Simulation summary

Calculations on bis(ethylbenzene)molybdenum adsorbed on a full inhibitor layer of 3-hexyne (bound by hexyne → C6H9* + ½ H2; 3.4 per nm²), less one molecule per cell, on bare tungsten(110) (cell footprint 1.48 nm²) with transition-state theory on rev-vdW-DF2//r2SCAN+rVV10 (remark: not checked against measurements; a structure isn't fully relaxed; with estimated vibrations) yield an Arrhenius E_des for intact molecular desorption at 250 °C of 0.82 eV, a log10 of the molecular desorption rate constant in s⁻¹ at 150 °C of 8.7, a log10 of the molecular desorption rate constant in s⁻¹ at 250 °C of 10.6 and a log10 of the molecular desorption rate constant in s⁻¹ at 350 °C of 11.8.

With transition-state theory on rev-vdW-DF2//r2SCAN+rVV10, we obtain for MoOF4 adsorbed on a full inhibitor layer of acetylacetone (enol) (bound by Hacac + OH* → C5H7O2* + H2O; 3.6 per nm²), less one molecule per cell, on amorphous Al2O3 surface with an OH density of 7.2 nm⁻² (cell footprint 1.11 nm²) (remark: not checked against measurements; one patch of a glass that a learned potential made; the slab has a lower form; with estimated vibrations) an Arrhenius E_des for intact molecular desorption at 400 °C of 0.90 eV, a log10 of the molecular desorption rate constant in s⁻¹ at 250 °C of 9.3, a log10 of the molecular desorption rate constant in s⁻¹ at 400 °C of 11.3 and a log10 of the molecular desorption rate constant in s⁻¹ at 550 °C of 12.5.

Calculations on H2O adsorbed on a full inhibitor layer of acetylacetone (enol) (bound by Hacac → C5H7O2* + ½ H2; 3.4 per nm²) on bare TiN(100) (1.78 nm² cell) with transition-state theory on r2SCAN+rVV10 (remark: this method missed its lab check on layers' densities and losses) yield an Arrhenius E_des for intact molecular desorption at 250 °C of 1.07 eV, a log10 of the prefactor of molecular desorption in s⁻¹ at 250 °C of 16.9, a log10 of the molecular desorption rate constant in s⁻¹ at 150 °C of 4.2, a log10 of the molecular desorption rate constant in s⁻¹ at 250 °C of 6.7, a log10 of the molecular desorption rate constant in s⁻¹ at 350 °C of 8.3 and a log10 of the molecular desorption rate constant in s⁻¹ at 450 °C of 9.5.

Calculations on MoCl5 adsorbed on a full inhibitor layer of bis(dimethylamino)dimethylsilane (bound by SiMe2(NMe2)2 + H* → SiC4H12N* + C2H7N; 0.7 per nm²) on methylated amorphous SiO2 (a model of SiOCH), with 2.8 Si-CH3 and 1.4 OH per nm² (1.45 nm² cell) with transition-state theory on HSE06-D3(BJ)//r2SCAN+rVV10 (remark: not checked against measurements; its electronic state is in doubt; one patch of a glass that a learned potential made; the adsorbed precursor is ionized, so this holds only at about one per cell; the slab may have a lower form; with estimated vibrations) yield an Arrhenius E_des for intact molecular desorption at 400 °C of 0.79 eV, a log10 of the molecular desorption rate constant in s⁻¹ at 250 °C of 8.9, a log10 of the molecular desorption rate constant in s⁻¹ at 400 °C of 10.7 and a log10 of the molecular desorption rate constant in s⁻¹ at 550 °C of 11.7.

With transition-state theory on optB88-vdW//r2SCAN+rVV10, we obtain for MoO2Cl2 adsorbed on a full inhibitor layer of thiophene (bound by thiophene → C4H4S*; 2.6 per nm²), less one molecule per cell, on bare Mo(110) (1.54 nm² cell) (remark: not checked against measurements; with estimated vibrations) an Arrhenius E_des for intact molecular desorption at 400 °C of 4.77 eV, a log10 of the molecular desorption rate constant in s⁻¹ at 250 °C of -27.8, a log10 of the molecular desorption rate constant in s⁻¹ at 400 °C of -17.5 and a log10 of the molecular desorption rate constant in s⁻¹ at 550 °C of -11.0.

Calculations on TiI4 adsorbed on a-Si3N4 slab terminated by NH2 (4.3 nm⁻²) and NH (4.3 nm⁻²) (cell footprint 1.16 nm²) with transition-state theory on ωB97M-V//r2SCAN+rVV10 (remark: not checked against measurements; one patch of a glass that a learned potential made; the slab has a lower form) yield an Arrhenius E_des for intact molecular desorption at 250 °C of 1.40 eV, a log10 of the molecular desorption rate constant in s⁻¹ at 150 °C of 1.1, a log10 of the molecular desorption rate constant in s⁻¹ at 250 °C of 4.4, a log10 of the molecular desorption rate constant in s⁻¹ at 350 °C of 6.5 and a log10 of the molecular desorption rate constant in s⁻¹ at 450 °C of 8.1.

With transition-state theory on r2SCAN+rVV10, we obtain for RuO4 adsorbed on a full inhibitor layer of bis(dimethylamino)dimethylsilane (bound by SiMe2(NMe2)2 → SiC6H17N2* + ½ H2; 1.9 per nm²) on bare Ru(0001) (1.57 nm² cell) (remark: not checked against measurements; the adsorbed precursor is ionized, so this holds only at about one per cell; with estimated vibrations) an Arrhenius E_des for intact molecular desorption at 250 °C of 1.46 eV, a log10 of the prefactor of molecular desorption in s⁻¹ at 250 °C of 15.4, a log10 of the molecular desorption rate constant in s⁻¹ at 150 °C of -2.1, a log10 of the molecular desorption rate constant in s⁻¹ at 250 °C of 1.3 and a log10 of the molecular desorption rate constant in s⁻¹ at 350 °C of 3.5.

Calculations on 3-hexyne adsorbed on bare Cu(111) (0.88 nm² cell) with transition-state theory on optB88-vdW//r2SCAN+rVV10 (remark: not checked against measurements) yield an Arrhenius E_des for intact molecular desorption at 250 °C of 1.32 eV, a log10 of the molecular desorption rate constant in s⁻¹ at 150 °C of 3.0, a log10 of the molecular desorption rate constant in s⁻¹ at 250 °C of 6.0, a log10 of the molecular desorption rate constant in s⁻¹ at 350 °C of 8.0 and a log10 of the molecular desorption rate constant in s⁻¹ at 450 °C of 9.4.

With transition-state theory on rev-vdW-DF2//r2SCAN+rVV10, we obtain for trichloro(cyclopentadienyl)hafnium adsorbed on amorphous HfO2 surface with an OH density of 6.7 nm⁻² (cell footprint 1.19 nm²) (remark: not checked against measurements; one patch of a glass that a learned potential made) an Arrhenius E_des for intact molecular desorption at 250 °C of 1.82 eV, a log10 of the molecular desorption rate constant in s⁻¹ at 150 °C of -2.5, a log10 of the molecular desorption rate constant in s⁻¹ at 250 °C of 1.7, a log10 of the molecular desorption rate constant in s⁻¹ at 350 °C of 4.5 and a log10 of the molecular desorption rate constant in s⁻¹ at 450 °C of 6.5.